Formula; Space group; System; Theory; Remark; Result
La2SnO4; P21/c; -; r2SCAN+rVV10; -; net magnetic moment μ 0.0 μB/atom
Sc2WO5; Pbca; -; r²SCAN; -; calculated energy band gap 0.0 eV
Re6MnB3; P63mc; -; r²SCAN; -; cell volume per atom 12 A^3/atom
CsFeMoO5; P212121; -; r²SCAN; -; ΔE_f -2.0 eV/atom
Sc2MoN; P4/nmm; -; r²SCAN; -; ΔE_f -1.1 eV/atom
BiScSe3; Fddd; -; r2SCAN+rVV10; -; cell volume per atom 27 A^3/atom
Ni3GeS5; P21/m; -; r2SCAN+rVV10; -; ΔE_f -0.5 eV/atom
ZnSc2CrO6; P1; -; r2SCAN+U; -; "largest atomic magnetic moment 1.70 μB; magnetic energy difference ΔE = E_other − E_FM (lowest-energy other order) 5 meV per magnetic atom"
TiIr2O6; P21/c; -; r²SCAN; -; ΔE_f -1.7 eV/atom
Th3BiSb3; R3c; -; LAK; -; calculated LAK direct–fundamental gap difference 0.10 eV
MoP4 (molybdenum tetraphosphide); Pmc21; treated as non-magnetic; r2SCAN+rVV10; -; cell volume per atom 17 A^3/atom
NaLi5Ba3Fe3Al3As8P; Pmmn; -; GGA-PBEsol; -; ΔE_f -0.7 eV/atom
Cu4WO5; C2/m; -; r²SCAN; -; "density 6.65 g cm⁻³; decomposition energy (negative if stable) 105 meV atom⁻¹; cohesive energy (E_coh) 4.90 eV/atom"
Cr2Se2S; Pbcn; (310) surface; r2SCAN+rVV10; -; surface energy γ 0.9 J m-2
GeVO4; Cmmm; -; HSE; -; calculated minimum direct band gap 2.98 eV
Rb2Mg3GeP4; C222; -; r2SCAN+rVV10; -; cell volume per atom 25 A^3/atom
Sr2CoSe4; P21/c; -; r²SCAN; the magnetic order is undecided; "largest atomic magnetic moment 1.28 μB; μ_0M 0.07 T; magnitude of the spin polarization at the Fermi level 100 %; magnetic energy difference ΔE = E_other − E_FM (lowest-energy other order) 0.0 meV per magnetic atom"
Ba5CAs2; I4/m; -; r²SCAN; -; "density 4.73 g cm⁻³; decomposition energy (negative if stable) 82 meV atom⁻¹; cohesive energy (E_coh) 3.73 eV/atom; Fermi-level density of states 0.56 per eV per atom"
ZnGaN2; P3m1; -; r²SCAN; -; cell volume per atom 12 A^3/atom
CuCd4O5; I4/m; start: HSE06; spin-polarised G0W0 from HSE06; -; energy of the lowest unoccupied d state relative to the CBM (G0W0 on HSE06) 2.10 eV
Sc3VO; P4/mmm; -; r²SCAN; -; cell volume per atom 18 A^3/atom
In2MoO5; P1; -; r2SCAN+U; the magnetic order is undecided; "largest atomic magnetic moment 1.24 μB; μ_0M 0.23 T; magnetic energy difference ΔE = E_other − E_FM (lowest-energy other order) 0.0 meV per magnetic atom"
olivine lithium iron phosphate; -; -; r2SCAN+U; -; "shear modulus μ 51 GPa; E 131 GPa"
CaV4CoInSi; C2/m; -; r²SCAN; -; "density 5.74 g cm⁻³; decomposition energy (negative if stable) 79 meV atom⁻¹; cohesive energy (E_coh) 4.43 eV/atom; Fermi-level density of states 0.83 per eV per atom"